| compound | symmetry | case | method | c33 [GPa] | c44 [GPa] | Hill-averaged Poisson ratio | longitudinal sound velocity vl (polycrystalline) [km s⁻¹] | isotropic aggregate VS [km s⁻¹] | Debye temperature from elastic wave velocities [K] |
|---|---|---|---|---|---|---|---|---|---|
| MgZnCd2Te4 | P-4m2 | 1 + 1 superlattice | DFT-PBEsol | 55.15 | 20.34 | 0.339 | 3.433 | 1.695 | 177.8 |